RuF5 adsorbed on the CH3CH(CH2)CH3-precovered Al-terminated RuAl(100) surface (2.8 CH3CH(CH2)CH3/nm²), 1.07 nm² of surface per periodic cell / rev-vdW-DF2 (remark: it may split as it lands) / adsorbate net charge from Bader charge analysis: -3.00 e / change in surface work function after adsorption: 1.44 eV / highest unscaled harmonic adsorbate frequency ω_max: 555 cm-1
F2 adsorbed on amine-functionalized monoclinic HfO2(001) with bridging NH2 and bridging OH at 3.8 and 3.8 per nm², respectively, molecular adsorption, coverage 0.95 nm⁻² / r²SCAN+rVV10 (remark: the surface is metastable, as it has a lower form; at best metastable, as a reacted form is lower in r2SCAN+rVV10) / Q_Bader(adsorbate), net: -0.28 e / vacuum-level change caused by the adsorbate: 0.91 eV
iPrOH adsorbed on GaN(0001), with OH on three in four of the top Ga atoms and H2O on the rest, molecular adsorption, coverage 0.95 nm⁻² / r²SCAN+rVV10 (remark: the slab has an unscreened polarization field; the surface is metastable, as it has a lower form) / Q_Bader(adsorbate), net: 0.01 e / vacuum-level change caused by the adsorbate: -0.45 eV
WF6 on unpassivated InAs(110), molecular adsorption, coverage 0.64 nm⁻² / r²SCAN+rVV10 / Q_Bader(adsorbate), net: -0.57 e / vacuum-level change caused by the adsorbate: 0.45 eV
CF2 adsorption complex on clean Au(111), molecular adsorption, coverage 0.86 nm⁻² / r²SCAN+rVV10 (remark: the real surface's reconstruction is left out) / Q_Bader(adsorbate), net: -0.16 e / Φ(with adsorbate) − Φ(without adsorbate): 0.03 eV
TaBr on Al-terminated Al3Ta(110) with 2.9 I atoms per nm² preadsorbed, 1.4 nm² of surface per periodic cell / rev-vdW-DF2 (remark: an adsorbed state may be short-lived) / adsorbate net charge from Bader charge analysis: -0.20 e / change in surface work function after adsorption: 0.01 eV / highest unscaled harmonic adsorbate frequency ω_max: 168 cm-1
CH adsorbed on Ir(111) precovered with 3.9 N per nm², 1.03 nm² cell / rev-vdW-DF2 / adsorbate net charge from Bader charge analysis: -0.28 e / change in surface work function after adsorption: -0.21 eV / highest unscaled harmonic adsorbate frequency ω_max: 3030 cm-1
Sc(cyclo[C(CH2)CHCHCHCH])(MeCp) adsorbed on Sc/Si-terminated ScSi(010) (axes c < a < b) / rev-vdW-DF2 / adsorbate net charge from Bader charge analysis: -0.84 e / ΔΦ (after minus before adsorption) at one adsorbate per 1.6 nm²: -0.04 eV